DFT results

Calculations on Ti₇C₃N₄ (R3m, rhombohedral) ((112̄0)-plane biaxial strain: +0.75%) with DFT (PBEsol) yield a density of states within about 0.4 eV of the Fermi energy of 0.317 states/eV per atom, a total energy per atom referenced to zero strain of 1.981 meV/atom and a mean in-plane normal stress in the tension-positive convention of 4.432 GPa.

With DFT (PBE), we obtain for Co₄Pt₂TiNiAl₈ (Imm2, orthorhombic) ((001)-plane biaxial strain: +1%) a density of states within about 0.4 eV of the Fermi energy of 0.547 states/eV per atom, a total energy per atom referenced to zero strain of 1.903 meV/atom and a mean in-plane normal stress in the tension-positive convention of 2.414 GPa.

With DFT (PBEsol), we obtain for B2 MgAg (Pm3̄m, cubic) a density of states within about 0.4 eV of the Fermi energy of 0.283 states/eV per atom.

With DFT (PBE), we obtain for B2 MnZn (Pm3̄m, cubic) ((001)-plane biaxial strain: -1.6%) a density of states within about 0.4 eV of the Fermi energy of 0.610 states/eV per atom, a highest Γ-point phonon frequency of the simulation cell of 242.2 cm-1, a maximum local spin moment of 3.319 Bohr magnetons, a total energy per atom referenced to zero strain of -0.190 meV/atom and a mean in-plane normal stress in the tension-positive convention of 0.087 GPa. In experiments on unstrained Mn0.50Zn0.50 (alloy, β1, CsCl type, Pm-3m), the ordered moment is 3.4 μB (for Mn, canted, total Mn moment, neutron diffraction).

Calculations on Ti₃AlB₂ (P6₃/mmc, hexagonal) with DFT (PBE) yield a density of states within about 0.4 eV of the Fermi energy of 0.671 states/eV per atom.

With DFT (PBE), we obtain for AuCu9Ga2 (P3m1) (remark: doubtful) a density of states within about 0.4 eV of the Fermi energy of 0.322 states/eV per atom.

With DFT (PBEsol), we obtain for NbCr₄MoC₆ (P6̄m2, hexagonal) (in the NbW₄MoC₆ lattice) a density of states within about 0.4 eV of the Fermi energy of 0.518 states/eV per atom.

Calculations on Pt4Ni4Pd3Si5 (Pm) with DFT (PBEsol) yield a density of states within about 0.4 eV of the Fermi energy of 0.493 states/eV per atom.